| compound | space group | functional | theoretical band gap [eV] | lab value |
|---|---|---|---|---|
| InAl2P2As | P3m1 | PBEsol | 0.67 | - |
| rock-salt KF | - | HSE06@PBE | 8.45 | band gap 10.8 eV (rock salt, mostly low-temperature values) |